Calculations on the Os + Hg system (two neutral atoms in free space) (unrestricted formalism, lowest electronic state obtained) with scalar-relativistic r²SCAN yield an expectation value of S² (0.45 Å apart) of 2.01, an expectation value of S² (0.5 Å apart) of 0.00, an expectation value of S² (0.6 Å apart) of 0.61, an expectation value of S² (0.7 Å apart) of 0.27, an expectation value of S² (0.8 Å apart) of 2.01 and an expectation value of S² (0.9 Å apart) of 2.01.
Calculations on the Lu + Hg system (two neutral atoms in free space) (unrestricted formalism, lowest electronic state obtained) with scalar-relativistic r²SCAN yield an expectation value of S² (0.45 Å apart) of 3.76, an expectation value of S² (0.5 Å apart) of 0.76, an expectation value of S² (0.6 Å apart) of 0.75, an expectation value of S² (0.7 Å apart) of 0.76, an expectation value of S² (0.8 Å apart) of 0.76 and an expectation value of S² (0.9 Å apart) of 0.76.